Computed values

DFT-r2SCAN predicts that the (11$\bar{2}$0) MgYNi$_{2}$Ga$_{2}$ surface [P$\bar{3}$m1] (8.3 Å thick layer) has a surface energy σ of 1.48 J m⁻².
N12 predicts that MgPbS$_{2}$ [R$\bar{3}$m] has a directionally averaged hole effective mass (harmonic mean) of 0.367 m0.
DFT-HSE06 predicts that a neutral Sr vacancy defect (VSr) in NaSrAs [F$\bar{4}$3m] (calculated in a cell of 24 atoms) has a calculated largest eigenvalue gap in the neighborhood of the Fermi level of 1.144 eV, a calculated gap between the highest occupied and lowest unoccupied levels of 0.000 eV, a net μ$_{spin}$ per cell of 2 μ_B and a maximum local spin moment of 0.212 μ_B.
DFT-PBEsol predicts that the (001) PdAgF$_{4}$ surface [P2$_{1}$/c] (11.2 Å thick layer) has an IP of 6.82 eV.